Calculated properties

[r2SCAN+rVV10] Sr3RhZn2 [Pnma]: total magnetic moment per atom = 0.0 μB/atom
[r2SCAN] hexagonal Os3Ir [P6_3/mmc]: total magnetic moment per atom = 0.0 μB/atom
[r2SCAN] hexagonal YHfTaB6 [P-6m2]: total magnetic moment per atom = 0.0 μB/atom
[r2SCAN+rVV10] tetragonal BaTe2 [I4/mcm]: total magnetic moment per atom = 0.0 μB/atom
[r2SCAN] trigonal Ta3C2As2 [P-3m1]: total magnetic moment per atom = 0.0 μB/atom
[r2SCAN+rVV10] orthorhombic CoTe3 [Pnnm]: total magnetic moment per atom = 0.0 μB/atom
[r2SCAN+rVV10] monoclinic Sn2AsTe [P2/m]: total magnetic moment per atom = 0.0 μB/atom
[r2SCAN] cubic Na3FeCrV3O12 [Ia-3]: total magnetic moment per atom = 0.1 μB/atom
[HSE06] orthorhombic LaAcO2Te [Cmcm]: total magnetic moment per atom = 0.0 μB/atom
[r2SCAN] trigonal Zr3Sn2C2 [P-3m1]: total magnetic moment per atom = 0.0 μB/atom
[r2SCAN] orthorhombic Ti11Si6Te2 [Cmce] (remark: the magnetic order is undecided): total magnetic moment per atom = 0.0 μB/atom
[r2SCAN] tetragonal TiPt5Al [P4/mmm]: total magnetic moment per atom = 0.0 μB/atom
[r2SCAN+rVV10] trigonal Bi3Te2S [P-3m1]: total magnetic moment per atom = 0.0 μB/atom
[r2SCAN] monoclinic AgVMoTeO8 [P2/c]: total magnetic moment per atom = 0.0 μB/atom
[r2SCAN] Ho5Th3Os2Al2 [F-43m] (remark: 4f moments left out; the magnetic order is undecided): total magnetic moment per atom = 0.1 μB/atom
[r2SCAN] orthorhombic Zn4In [Cmcm]: total magnetic moment per atom = 0.0 μB/atom
[r2SCAN] trigonal Ni26Rh2Pt49Cd [P3]: total magnetic moment per atom = 0.0 μB/atom
[r2SCAN] CsMgF3 [Pm-3m]: total magnetic moment per atom = 0.0 μB/atom
[r2SCAN] trigonal CaMg2SbI3 [P-3m1]: total magnetic moment per atom = 0.0 μB/atom
[r2SCAN] trigonal Nd28C2O41 [P-3] (remark: 4f moments left out): total magnetic moment per atom = 0.0 μB/atom
[r2SCAN+rVV10] trigonal BaV4Sb2O16 [P-3]: total magnetic moment per atom = 0.0 μB/atom
[r2SCAN] monoclinic Cd8Be3O11 [Cc]: total magnetic moment per atom = 0.0 μB/atom
[r2SCAN] orthorhombic LaPtAl [Pnma]: total magnetic moment per atom = 0.0 μB/atom
[r2SCAN] ScPtSn [F-43m]: total magnetic moment per atom = 0.0 μB/atom